First-principles data

Formula; Case; Theory; Remark; Result
hydroxylated monoclinic HfO2 (-111) facet with 2.3 terminal OH and 2.3 μ-OH groups per nm²; "O atom (in Cl3MoO; bonded to Mo) of the adsorbed product of the step O-H* + MoOCl4 → O-MoOCl3* + HCl, surface coverage 0.76 nm⁻²"; PBEsol ΔSCF on r2SCAN+rVV10 geometries; "not checked against measurements; the product may have lower forms; less sure, as electrons probably drifted into a level that the hole pulls down"; core-level O 1s binding-energy shift (relative to O bonded to Mo in gaseous MoOCl4) -2.98 eV
amorphous indium-zinc oxide (1:5 In:Zn); "O atom (neighbours Zn at 1.89 Å (which has 3 O), Zn at 1.94 Å (3 O), Zn at 1.99 Å (4 O), In at 2.23 Å (6 O); 3.45 Å from the defect) at an O vacancy (charge +2; the missing O was bonded to 4 Zn; nearest metals Zn at 2.1 Å, Zn at 2.5 Å, Zn at 2.6 Å, Zn at 2.7 Å and Zn at 3.7 Å)"; HSE06 ΔSCF on r2SCAN geometries; "not checked against measurements; a learned potential made the glass; includes a lasting rearrangement of the glass; without the cell's charged background, about 0.2 eV higher per unit of positive charge"; core-level O 1s binding-energy shift (relative to its element's mean in the defect-free film) 0.72 eV